DFT results

Mo₃RuPt₂Si₃ [P3m1, no. 156] | WC | electronic DOS in a window of about ±0.2 eV centered on the Fermi energy: 0.380 states/eV per atom
Ag₃CuIn₈ [C222, no. 21] | r²SCAN+D3(BJ) | calculated energy gap: 0.0 eV
MnPdOSe [Cm, no. 8] | r²SCAN | calculated energy gap: 0.0 eV
TiNb3Al2C2 [P-3m1], -2% biaxial strain in the (0001) plane | PBE | electronic DOS in a window of about ±0.4 eV centered on the Fermi energy: 0.350 states/eV per atom | strain energy: 13.32 meV per atom | average in-plane stress (tensile positive): -7.402 GPa
CoAgCu₃ [I4mm, no. 107], -0.8% (001) biaxial strain | PBEsol | cell length a: 2.588 Å | unit cell dimension c: 18.26 Å | ρ: 9.708 g/cm^3 | avg. NN distance rNN: 2.512 Å | shortest bond length from Ag to its first coordination sphere: 2.588 Å | longest Ag–neighbour distance in the first coordination sphere: 2.730 Å
ZrMoCN [P3m1], +3% shear strain between [0001] and [11-20] | PBEsol | electronic DOS in a window of about ±0.2 eV centered on the Fermi energy: 0.690 states/eV per atom | average Fermi velocity: 3.245 10⁵ m/s | strain energy: 5.465 meV per atom | τ_shear: 5.045 GPa
NaMnH3 [Pm-3m], +0.75% biaxial strain in the (111) plane | PBEsol (remark: not the ground state) | cell length a: 3.706 Å | ρ: 2.641 g/cm^3 | avg. NN distance rNN: 2.005 Å | shortest bond length from H to its first coordination sphere: 1.853 Å | longest H–neighbour distance in the first coordination sphere: 1.853 Å | strain component in the direction normal to (111): -0.421 %
Bi₄NO₄Br [C2/m, no. 12], -1.5% uniaxial strain parallel to [010] | PET-OMat-S+D3(BJ) (machine-learned potential) | strain energy: 1.516 meV per atom | uniaxial stress σ (positive in tension): -1.772 GPa